DFT results

According to HSE06 hybrid DFT, MgNiSiO4 (space group Imma) has a volume per atom of 9.3 Å^3/atom. According to r2SCAN meta-GGA, KTi2NbN4 (space group P21/m, monoclinic) has a magnetization M of 0.00 Bohr magnetons per atom. According to r2SCAN meta-GGA, Ba2PbO4(0 0 1) (space group Cmce, orthorhombic) has a surface energy σ of 0.76 J/m^2. According to r2SCAN meta-GGA, Li7Sr8Mg3Ga8Al14N31 (space group P1, triclinic) has an incompressibility of 128 GPa. According to DFT (PBEsol), LaFe2Si2C (space group I4/mmm, tetragonal) has a calculated density of 5.96 g/cm³, an energy above the convex hull of competing phases of 186 meV/atom and a density of states at the Fermi level of 0.70 per eV per atom. At the r2SCAN meta-GGA level, Sc2Nb5Ga3Al20 (space group Cmmm) shows an incompressibility of 118 GPa. At the r2SCAN+rVV10 level, La2YMgO5Cl (space group P21/c, monoclinic) shows an incompressibility of 91 GPa. According to RPBE, ThNi2P2(2 0 1) (space group Pnma, orthorhombic) has an E_ad of H using RPBE of -0.61 eV, an E_ad of N using RPBE of -1.08 eV and a DFT-RPBE ΔΔE_ads(H − N) of 0.47 eV.